PBE0@PBE gives a sheet of CdSnI₃Br in Cm (2 layers) a calculated band gap of 3.1 eV. EAM (force field) predicts that TaTi₃ in Fm3̄m (remark: doubtful: the cell and its end members may not have kept one structure) has an energy of mixing from Ta and Ti in the Im-3m structure of 124.7 meV/atom. DFT (LDA) gives ordered Mg₀.₅Hg₀.₅Se(112̄0) in P3m1 (8.5 Å film) an ionization potential of 6.0 eV. TPSS gives Sn₂PbGe₃Si₄ in Pm (remark: doubtful: it includes the strain energy of another functional's geometry) an energy of mixing from Sn3Ge3Si4 and Pb3Ge3Si4 in the Cm structure of -0.301 meV/atom. PET-OMat-S (machine-learned potential) predicts that a neutral Si vacancy (site 8 of 8) in Si2GeN4 in P1 (28-atom cell, from the pure elements) has a defect formation energy of 11.4 eV. PBE+D3(BJ) predicts that Sb substituting for Mo in WMoS4 in P-6m2 (under -3% of biaxial strain in the (0001) plane, 1 in 4) has a lattice constant a of 3.056 Å, a lattice constant c of 12.30 Å, a mean distance from the doped site to its 6 nearest neighbours of 2.525 Å and a change in volume per atom of 0.607 %. DFT (PBEsol) predicts that an In substitutional on Ge in ordered Ge₀.₂Si₀.₈C in I4̄ (1 in 4) has a lattice constant a of 7.007 Å, a lattice constant c of 4.430 Å, a mean distance from the doped site to its 4 nearest neighbours of 2.150 Å and a change in volume per atom of 1.522 %. MEAM (force field) gives the (001) surface of Ti in Fm-3m (10.3 Å film) a surface energy of 2.5 J/m². Experimentally, Ti (P63/mmc) has a mean surface energy of 1.7 J/m².